First-principles data

r2SCAN+rVV10 predicts that a surface Si atom (bonded to 3 N and H; 0.4 Å below the adsorbate-free surface's top heavy atom; one of 3 alike) beside intact adsorbed trisilylamine on bare β-Si3N4(0001) (coverage 0.67 per nm²) (remark: the surface is metastable, as it has a lower form; at best metastable, as a reacted form is lower) has a Si-N bond length (min) of 1.61 Å, a maximum bond distance r_max(Si–N) of 1.77 Å and an interatomic distance between bonded Si and H atoms of 1.65 Å.